Cu in Fm-3m, Zn substituting for Cu, 1 in 27 / DFT-PBEsol (remark: doubtful: the k-mesh, or the interpolation on it, may be too coarse) / density of states within about 0.4 eV of the Fermi level 0.315 states/eV per atom
tetragonal MoSiC2 in P-4m2, tetragonal / DFT (r2SCAN) / density of states within about 0.4 eV of the Fermi level 0.640 states/eV per atom
monoclinic AgAlSb4O12 in P2/m, monoclinic, neutral F interstitial defect, 36-atom cell / DFT-PBE / density of states within about 0.4 eV of the Fermi level 0.143 states/eV per atom
trigonal Sc2TeSe in P3m1, trigonal, S on the Te site (site 2 of 3), 1 in 9 / DFT (r2SCAN) / density of states within about 0.4 eV of the Fermi level 0.510 states/eV per atom
orthorhombic RuPtO4 in Cmmm, orthorhombic, neutral missing Pt atom, 24-atom cell / DFT-PBE / density of states within about 0.4 eV of the Fermi level 0.540 states/eV per atom
Hg2MnReO6 in Fm-3m / DFT-PBE (remark: not the ground state) / density of states within about 0.4 eV of the Fermi level 0.395 states/eV per atom / spin polarisation near the Fermi level 33.41 % / highest zone-centre vibration of the computed cell 698.8 cm⁻¹ / largest spin moment on one atom 3.361 μB
Pd5CdSe in P4/mmm, neutral Pd vacancy (12-fold site), 28-atom cell / DFT-PBE / density of states within about 0.4 eV of the Fermi level 0.409 states/eV per atom
rhombohedral GaAlNAs in R3m, rhombohedral / DFT-PBEsol / density of states within about 0.4 eV of the Fermi level 0.160 states/eV per atom